DFT results

Task: estimate the HSE06 result for BaYCuSe3 (Cmcm).
Answer: calculated least direct gap 2.12 eV, calculated band gap with spin-orbit coupling 1.74 eV, density 5.61 g/cm³ and energy above competing phases -55 meV/atom

Task: estimate the HSE06 result for alpha-SrSiO₃.
Answer: calculated least direct gap 6.47 eV, calculated band gap with spin-orbit coupling 6.40 eV, density 3.63 g/cm³ and energy above competing phases -67 meV/atom
In experiments on it, the density is 3.65 g/cm³ (monoclinic).